DFT results

Crystal; Case; Functional; Remark; Result
pristine RuAl(110); Cl atom (bonded to Ru of the surface) of intact adsorbed SnCl4, adsorbed at an areal density of 1.00/nm²; RPBE ΔSCF on r2SCAN+rVV10 geometries; "its lab check passed, but had no case like this; partly dissociated, with a bond stretched by over 18%; at best metastable, as a reacted form is lower"; core-level Cl 2p3/2 binding energy (from the Fermi level, calibrated to one measured line) 197.60 eV
bare Co(0001); Cl atom (bonded to 3 Co of the surface) of reacted MoCl5 (split into Cl4Mo (on Co) and Cl (on Co)), coverage 1.19 per nm²; PBEsol ΔSCF on r2SCAN+rVV10 geometries; "its lab check passed, but had no case like this; other products may be lower"; core-level Cl 2p3/2 binding energy (from the Fermi level, calibrated to one measured line) 198.59 eV
bare Al(111) slab; Cl atom (bonded to Al of the surface) of the adsorbed product of the step MoOCl4 → MoOCl3* + Cl*, adsorbed at an areal density of 0.91/nm²; RPBE ΔSCF on r2SCAN+rVV10 geometries; "its lab check passed, but had no case like this; the product may have lower forms"; core-level Cl 2p3/2 binding energy (from the Fermi level, calibrated to one measured line) 197.98 eV
α-cristobalite SiO2(101) with 4.9 Si-CH3 per nm²; Cl atom (bonded to C of the surface) of reacted Cl2 (split into CH3Cl (with CH3 from the slab, with no bond to the surface) and Cl (on Si)), coverage 0.61 per nm²; PBEsol ΔSCF on r2SCAN+rVV10 geometries; "its lab check passed, but had no case like this; other products may be lower"; core-level Cl 2p3/2 binding energy (from the vacuum level of the adsorbate-free surface, calibrated to one measured line) 205.13 eV
H_fcc/Ru(0001) at θ_H = 1; Cl atom (bonded to 3 Ru of the surface) of reacted Cl2 (split into 2 × Cl (on Ru)), adsorbed at an areal density of 0.99/nm²; PBEsol ΔSCF on r2SCAN+rVV10 geometries; other products may be lower; core-level Cl 2p3/2 binding energy (from the Fermi level, calibrated to one measured line) 198.77 eV
amorphous Al2O3 with 7.2 OH groups/nm²; Cl atom (bonded to Al of the surface) of reacted SiHCl3 (split into Cl2H2OSi (with OH from the slab, with no bond to the surface) and Cl (on Al)), adsorbed at an areal density of 0.90/nm²; r2SCAN ΔSCF on r2SCAN+rVV10 geometries; "its lab check passed, but had no case like this; one small patch, and a learned potential made the glass; the surface is metastable, as it has a lower form; other products may be lower"; core-level Cl 2p3/2 binding energy (from the vacuum level of the adsorbate-free surface, calibrated to one measured line) 203.41 eV
Mo(110) surface with a 1/2 ML (2×1) oxygen overlayer in threefold sites; "Cl atom (in Cl3Ti; bonded to Ti) of the adsorbed product of the step TiCl4 → TiCl3* + Cl*, adsorbed at an areal density of 0.89/nm²"; r2SCAN ΔSCF on r2SCAN+rVV10 geometries; "its lab check passed, but had no case like this; the product may have lower forms"; core-level Cl 2p3/2 binding energy (from the Fermi level, calibrated to one measured line) 198.32 eV
monoclinic ZrO2(-111) hydroxylated to 4.5 bridged OH groups/nm²; Cl atom (bonded to Mo) of intact adsorbed MoO2Cl2, adsorbed at an areal density of 0.75/nm²; HSE06 ΔSCF on r2SCAN+rVV10 geometries; "its lab check passed, but had no case like this; a bond of the surface opens"; core-level Cl 2p3/2 binding energy (from the vacuum level of the adsorbate-free surface, calibrated to one measured line) 203.82 eV
bare Cu(111); "Cl atom (in Cl4Mo; bonded to Mo, and to 2 Cu of the surface; one of 2 alike) of the adsorbed product of the step MoCl5 → MoCl4* + Cl*, coverage 1.14 per nm²"; r2SCAN ΔSCF on r2SCAN+rVV10 geometries; "its lab check passed, but had no case like this; the product may have lower forms"; core-level Cl 2p3/2 binding energy (from the Fermi level, calibrated to one measured line) 198.46 eV
bare NiSi(010), in the setting Pnma, whose b is the shortest axis; Cl atom (bonded to Si of the surface) of reacted WOCl4 (split into Cl3OW (on Ni and Si) and Cl (on Si)), coverage 0.89 per nm²; PBEsol ΔSCF on r2SCAN+rVV10 geometries; "its lab check passed, but had no case like this; the thin slab distorts; the surface is metastable, as it has a lower form; other products may be lower"; core-level Cl 2p3/2 binding energy (from the Fermi level, calibrated to one measured line) 198.48 eV
bare Si(100), with buckled dimers (p(2×2)); "Cl atom (bonded to Si of the surface; one of 2 alike) of reacted GeCl4 (split into Cl2Ge (on Si) and 2 × Cl (on Si)), coverage 0.85 per nm²"; HSE06 ΔSCF on r2SCAN+rVV10 geometries; "its lab check passed, but had no case like this; other products may be lower"; core-level Cl 2p3/2 binding energy (from the vacuum level of the adsorbate-free surface, calibrated to one measured line) 204.15 eV
pristine NiAl(110); "Cl atom (in Cl2Ga; bonded to Ga) of reacted GaCl3 (split into Cl2Ga (on Al and Ni) and Cl (on Al and Ni)), adsorbed at an areal density of 1.08/nm²"; r2SCAN ΔSCF on r2SCAN+rVV10 geometries; "its lab check passed, but had no case like this; other products may be lower"; core-level Cl 2p3/2 binding energy (from the Fermi level, calibrated to one measured line) 198.50 eV
bare (-111) surface of monoclinic HfO2; "Cl atom (in Cl3Si; bonded to Si) of reacted SiCl4 (split into Cl3Si (on Hf and O) and Cl (on Hf)), adsorbed at an areal density of 0.76/nm²"; HSE06 ΔSCF on r2SCAN+rVV10 geometries; "its lab check passed, but had no case like this; other products may be lower"; core-level Cl 2p3/2 binding energy (from the vacuum level of the adsorbate-free surface, calibrated to one measured line) 205.87 eV
bare Ta(110) slab; "Cl atom (bonded to 3 Ta of the surface; Cl-surface Ta 2.52 to 2.72 Å) of reacted AlCl3 (split into Al (on Ta) and 3 × Cl (on Ta)), adsorbed at an areal density of 0.81/nm²"; PBEsol ΔSCF on r2SCAN+rVV10 geometries; "its lab check passed, but had no case like this; other products may be lower"; core-level Cl 2p3/2 binding energy (from the Fermi level, calibrated to one measured line) 199.93 eV
pristine TiN(100); "Cl atom (bonded to Ti of the surface; one of 2 alike) of reacted Cl2 (split into 2 × Cl (on Ti)), adsorbed at an areal density of 0.86/nm²"; r2SCAN ΔSCF on r2SCAN+rVV10 geometries; "its lab check passed, but had no case like this; other products may be lower"; core-level Cl 2p3/2 binding energy (from the Fermi level, calibrated to one measured line) 198.00 eV
bare Ir(111) slab; "Cl atom (in AlCl2; bonded to Al) of the adsorbed product of the step AlCl3 → AlCl2* + Cl*, adsorbed at an areal density of 0.98/nm²"; RPBE ΔSCF on r2SCAN+rVV10 geometries; "its lab check passed, but had no case like this; the product may have lower forms"; core-level Cl 2p3/2 binding energy (from the Fermi level, calibrated to one measured line) 198.37 eV
bare AlN(10-10); "Cl atom (in ClMoO2; bonded to Mo) of the adsorbed product of the step MoO2Cl2 → MoO2Cl* + Cl*, coverage 1.08 per nm²"; r2SCAN ΔSCF on r2SCAN+rVV10 geometries; "its lab check passed, but had no case like this; the product may have lower forms"; core-level Cl 2p3/2 binding energy (from the vacuum level of the adsorbate-free surface, calibrated to one measured line) 203.66 eV
bare Rh(111) slab; "Cl atom (in ClMoO2; bonded to Mo) of the adsorbed product of the step MoO2Cl2 → MoO2Cl* + Cl*, adsorbed at an areal density of 1.01/nm²"; PBEsol ΔSCF on r2SCAN+rVV10 geometries; "its lab check passed, but had no case like this; the product may have lower forms"; core-level Cl 2p3/2 binding energy (from the Fermi level, calibrated to one measured line) 198.41 eV
bare W(110) slab; "Cl atom (in Cl2HSi; bonded to Si, and to W of the surface) of reacted SiHCl3 (split into Cl2HSi (on W) and Cl (on W)), adsorbed at an areal density of 0.88/nm²"; RPBE ΔSCF on r2SCAN+rVV10 geometries; "its lab check passed, but had no case like this; other products may be lower"; core-level Cl 2p3/2 binding energy (from the Fermi level, calibrated to one measured line) 198.75 eV
amorphous InGaZnO4 with 6.9 OH groups/nm²; "Cl atom (in Cl3HOTa; bonded to Ta; accepting an H bond from O; one of 2 alike) of the adsorbed product of the step O-TaCl4* + H2O → O-TaCl3(OH)* + HCl (earlier: TaCl5 binds at O-H and loses Cl as HCl), adsorbed at an areal density of 0.86/nm²"; PBEsol ΔSCF on r2SCAN+rVV10 geometries; "its lab check passed, but had no case like this; one small patch, and a learned potential made the glass; the surface is metastable, as it has a lower form; the product may have lower forms"; core-level Cl 2p3/2 binding energy (from the vacuum level of the adsorbate-free surface, calibrated to one measured line) 203.55 eV
gaseous boron trichloride (BCl3); "Cl atom (bonded to B; one of 3 alike), in the isolated-molecule limit"; PBEsol ΔSCF on r2SCAN+rVV10 geometries; -; "core-level Cl 2p3/2 binding energy (from the vacuum level, calibrated to one measured line) 206.87 eV; core-level Cl 2p3/2 binding-energy shift (relative to Cl bonded to H in gaseous HCl) -0.52 eV"
pristine InP(110); Cl atom (bonded to In of the surface) of the adsorbed product of the step HfCl4 → HfCl3* + Cl*, adsorbed at an areal density of 0.68/nm²; HSE06 ΔSCF on r2SCAN+rVV10 geometries; "its lab check passed, but had no case like this; the product may have lower forms"; core-level Cl 2p3/2 binding energy (from the vacuum level of the adsorbate-free surface, calibrated to one measured line) 202.50 eV
bare (0001) β-Si3N4; Cl atom (bonded to Si of the surface) of reacted HCl (split into Cl (on Si) and H (on N)), adsorbed at an areal density of 0.67/nm²; HSE06 ΔSCF on r2SCAN+rVV10 geometries; "its lab check passed, but had no case like this; the surface is metastable, as it has a lower form; other products may be lower"; core-level Cl 2p3/2 binding energy (from the vacuum level of the adsorbate-free surface, calibrated to one measured line) 204.90 eV
gaseous aluminium monochloride (AlCl); Cl atom (bonded to Al), in the isolated-molecule limit; r2SCAN ΔSCF on r2SCAN+rVV10 geometries; its lab check passed, but lacked some of these elements; "core-level Cl 2p3/2 binding energy (from the vacuum level, calibrated to one measured line) 205.45 eV; core-level Cl 2p3/2 binding-energy shift (relative to Cl bonded to H in gaseous HCl) -1.94 eV; initial-state part of the Cl 2p3/2 shift (relative to Cl bonded to H in gaseous HCl) -0.76 eV; final-state (screening) part of the Cl 2p3/2 shift (relative to Cl bonded to H in gaseous HCl) -1.18 eV"
bare CoSi2(111) slab whose topmost trilayer is Si–Co–Si; Cl atom (bonded to Al) of intact adsorbed AlCl3, adsorbed at an areal density of 0.91/nm²; RPBE ΔSCF on r2SCAN+rVV10 geometries; its lab check passed, but had no case like this; core-level Cl 2p3/2 binding energy (from the Fermi level, calibrated to one measured line) 198.59 eV
p(2×2) asymmetric-dimer reconstruction of clean Ge(100); "Cl atom (in BCl2; bonded to B; one of 2 alike) of reacted BCl3 (split into BCl2 (on Ge) and Cl (on Ge)), adsorbed at an areal density of 0.78/nm²"; HSE06 ΔSCF on r2SCAN+rVV10 geometries; "its lab check passed, but had no case like this; other products may be lower; less sure, as electrons probably drifted into a level that the hole pulls down"; core-level Cl 2p3/2 binding energy (from the vacuum level of the adsorbate-free surface, calibrated to one measured line) 204.77 eV